{"compound": "(110) tetragonal V₂CrCo surface", "space_group": "P4/mmm", "system": "4.1 Å film", "method": "PBEsol+SOC", "electron work function [eV]": 4.57}
{"compound": "(100) orthorhombic HfSbTe surface", "space_group": "Immm", "system": "7.7 Å film", "method": "PBEsol", "electron work function [eV]": 4.22}
{"compound": "RuCo2Ni3Al6", "space_group": "P2/m", "system": "(100) surface, 6.0 Å film", "method": "r2SCAN", "remark": "doubtful: the cell isn't fully relaxed", "electron work function [eV]": 4.80}
{"compound": "MoAs2", "space_group": "Cmc21", "system": "(110) surface, 9.3 Å film", "method": "WC", "electron work function [eV]": 4.87}
{"compound": "(001) cubic SrPdP surface", "space_group": "P2₁3", "system": "6.4 Å film", "method": "r²SCAN+SOC", "electron work function [eV]": 3.74}
{"compound": "TaNi2Al", "space_group": "Fm-3m", "system": "(110) surface, 10.5 Å film", "method": "r2SCAN", "electron work function [eV]": 4.50}
{"compound": "(101) tetragonal Zr₄IrPt surface", "space_group": "P4/mcc", "system": "6.3 Å film", "method": "r2SCAN", "electron work function [eV]": 3.72}
{"compound": "(101) tetragonal Ti₂WSi₂ surface", "space_group": "P4/mbm", "system": "10.6 Å film", "method": "HISS+SOC", "electron work function [eV]": 4.01}
{"compound": "(100) tetragonal CaTi₂Ga₄ surface", "space_group": "I4/mmm", "system": "3.4 Å film", "method": "r2SCAN", "electron work function [eV]": 4.52}
{"compound": "(110) tetragonal ScSbSe surface", "space_group": "P4/nmm", "system": "13.4 Å film", "method": "r2SCAN", "electron work function [eV]": 3.90}
{"compound": "Sc2As", "space_group": "P-62m", "system": "(10-10) surface, 6.3 Å film", "method": "r²SCAN+rVV10", "electron work function [eV]": 3.59}
{"compound": "(100) tetragonal TiTaNb surface", "space_group": "I4mm", "system": "8.2 Å film", "method": "MGGAC", "electron work function [eV]": 3.58}
{"compound": "(110) tetragonal RhZn₈ surface", "space_group": "I4/mmm", "system": "11.5 Å film", "method": "PBEsol", "electron work function [eV]": 4.40}
{"compound": "Ir3Pt", "space_group": "R-3m", "system": "(11-20) surface, 8.2 Å film", "method": "r²SCAN+rVV10", "electron work function [eV]": 5.14}
{"compound": "HfZrTaS6", "space_group": "P312", "system": "sheet, 2 layers", "method": "rev-vdW-DF2", "electron work function [eV]": 5.45}
{"compound": "Ti3IrRh2", "space_group": "P4/mmm", "system": "(101) surface, 8.4 Å film", "method": "PBEsol", "electron work function [eV]": 3.84}